Task: estimate the GLLB-SC result for the (0001) surface of yttrium oxide (R-3c, rhombohedral) (film thickness 7.5 Å).
Answer: theoretical band gap 7.50 eV
In experiments on bulk Y2O3 (cubic, Ia-3), the band gap is 5.6 eV.

Task: estimate the DFT-r2SCAN result for the (10-10) surface of Pt2Si (P-62m) (22.5 Å film).
Answer: theoretical band gap 0.00 eV

Task: estimate the PBEsol0 result for La<sub>3</sub>YO<sub>6</sub> (R-3, rhombohedral).
Answer: theoretical band gap 5.97 eV

Task: estimate the HSE06@PBE result for the (1 0 0) surface of ordered Ga<sub>0.4</sub>Al<sub>0.6</sub>P<sub>0.4</sub>As<sub>0.6</sub> (Imm2, orthorhombic) (film thickness 8.0 Å).
Answer: theoretical band gap 1.88 eV

Q: What does PBE0@PBE give for a sheet of GeS?
A: The theoretical band gap is 3.17 eV.

Task: estimate the DFT-PBE result for a (110)-oriented film of lithium iodide (~11 Å thick).
Answer: theoretical band gap 3.60 eV

Task: estimate the DFT-PBEsol result for LaB2O4Br (P-1).
Answer: theoretical band gap 3.71 eV

Q: What does rSCAN give for KScHf<sub>2</sub>O<sub>6</sub> (Pmm2, orthorhombic)?
A: The theoretical band gap is 4.11 eV.

Q: What does DFT-PBE give for the (1 0 0) surface of barium carbonate (C2/m, monoclinic) (film thickness 6.7 Å)?
A: The theoretical band gap is 3.86 eV.

Task: estimate the HSE03 result for SnZnSe2 (R3m).
Answer: theoretical band gap 0.66 eV

Q: What does DFT-HSE06 give for the (1 1 0) surface of SnTiO<sub>4</sub> (I4<sub>1</sub>md, tetragonal) (film thickness 9.5 Å)?
A: The theoretical band gap is 3.86 eV.

Q: What does HSE06@PBE give for the (0 1 0) surface of ordered In<sub>0.6</sub>Al<sub>0.2</sub>Ga<sub>0.2</sub>P (Cm, monoclinic) (film thickness 4.0 Å)?
A: The theoretical band gap is 2.55 eV.

Q: What does PW91 give for hafnium monosilicide (C2/c, monoclinic)?
A: The theoretical band gap is 0.00 eV.

Q: What does HSE06@PBE give for tin dioxide (I-4, tetragonal)?
A: The theoretical band gap is 3.87 eV.
Experiment gives SnO2 (tetragonal, P42/mnm) a band gap of 3.54 eV (300 K).

Q: What does DFT (LDA) give for an isolated sheet of MoSeTe (Cm, monoclinic) (2-layer slab)?
A: The theoretical band gap is 1.08 eV.

Q: What does DFT (LDA) give for the (001) surface of Fe3Ni2 (Immm) (13.1 Å film)?
A: The theoretical band gap is 0.00 eV.